Computed values

r2SCAN predicts that F at the Σ5 (001) twist grain boundary in fcc Rh (replacing Rh at the most compressed boundary site, coverage of one solute atom per 0.72 nm²) (remark: this method missed its lab check) has an E_seg vs. substitutional solute in bulk Rh (E_seg < 0: segregation favored) of -0.36 eV.